Calculated properties

| compound | space group | case | functional | direction-averaged hole mass mh (harmonic mean) [mₑ] | largest on-site spin moment [μB] |
|---|---|---|---|---|---|
| chromium monoxide | P4₂/mmc | -1.6% (001) biaxial strain | TASK | 2.768 | 3.542 |